HSE06 gives S on P's site next to a vacancy of In in zinc-blende InP (F-43m) (charge 0, spin 1, about Cs symmetry, nucleus: P with 4 In at 2.56 to 2.57 Å, 4.07 Å from the atom with the most spin, mean of 2 alike) (remark: the ground state is unsure; the isotropic part lacks core polarization) a weakest principal phosphorus-31 hyperfine coupling of 8.69 MHz, a ³¹P hyperfine parameter A$_{yy}$ (principal value of intermediate magnitude) of 9.06 MHz and a ³¹P A-tensor principal component of greatest magnitude of 32.6 MHz.

HSE06 predicts that manganese replacing gallium adjacent to phosphorus replacing nitrogen (Mn$_{Ga}$–P$_{N}$) in wurtzite GaN (P6$_{3}$mc) (charge 0, spin 2, about C3v symmetry, nucleus: P with 1 Mn at 2.24 Å and 3 Ga at 2.24 Å, part of the defect, 2.24 Å from the atom with the most spin) (remark: the isotropic part lacks core polarization) has a weakest principal phosphorus-31 hyperfine coupling of -47.2 MHz, a ³¹P hyperfine parameter A$_{yy}$ (principal value of intermediate magnitude) of -47.2 MHz and a ³¹P A-tensor principal component of greatest magnitude of -103 MHz.

HSE06 gives ruthenium replacing gallium (Ru$_{Ga}$) in cubic GaP (charge -1, spin 1, about C3v symmetry, nucleus: P with 4 Ga at 2.36 to 2.38 Å, 5.98 Å from the atom with the most spin, mean of 3 alike) (remark: the ground state is unsure; the isotropic part lacks core polarization) a weakest principal phosphorus-31 hyperfine coupling of 11.4 MHz, a ³¹P hyperfine parameter A$_{yy}$ (principal value of intermediate magnitude) of 11.5 MHz and a ³¹P A-tensor principal component of greatest magnitude of 14.6 MHz.

HSE06 gives phosphorus replacing silicon adjacent to phosphorus replacing silicon (P$_{Si}$–P$_{Si}$) in sinoite (Si$_{2}$N$_{2}$O) (charge -1, spin 1/2, about C1 symmetry, nucleus: P with 3 N at 1.53 to 1.69 Å and 1 O at 1.59 Å, part of the defect, 4.84 Å from the atom with the most spin) (remark: this charge is never the stable one; the isotropic part lacks core polarization) a weakest principal phosphorus-31 hyperfine coupling of 0.20 MHz, a ³¹P hyperfine parameter A$_{yy}$ (principal value of intermediate magnitude) of -0.51 MHz and a ³¹P A-tensor principal component of greatest magnitude of -0.52 MHz.